According to r2SCAN meta-GGA, ScTaN2 in R3m, No. 160 has a near-Fermi-level density of states (DOS, window half-width ≈ 0.2 eV) of 0.028 states/eV per atom. At the DFT (PBEsol) level, ScSi2 in Cmcm shows a near-Fermi-level density of states (DOS, window half-width ≈ 0.2 eV) of 0.358 states/eV per atom, a Drude plasma energy ħω_p averaged over directions of 5.381 eV and a directionally averaged resistivity–mean free path product of 12.52 10⁻¹⁶ Ω m². At the HSE06 hybrid DFT level, Ir3Au in R-3m, No. 166 shows a volume per atom of 15 Å³ per atom. At the HSE12s level, Co4Ga3Ge in P4/mmm shows a magnetization M of 1.0 Bohr magnetons per atom. According to DFT (PBEsol), CsCaSbBr6 in P312, No. 149 has a heat of formation of -1.5 eV per atom. According to r²SCAN+rVV10, CoWMo6 in C2/m, No. 12 (remark: not the ground state) has a near-Fermi-level density of states (DOS, window half-width ≈ 0.4 eV) of 0.637 states/eV per atom, a spin polarization near the Fermi level of -0.16 % and a highest spin moment of any atom of 1.890 Bohr magnetons. According to r2SCAN meta-GGA, ScTiCu4In2 in P4/mmm, No. 123 has a calculated Eg of 0.0 eV. According to r²SCAN+rVV10, TiFe4Au in F-43m, No. 216 (remark: doubtful) has a heat of formation of -0.1 eV per atom.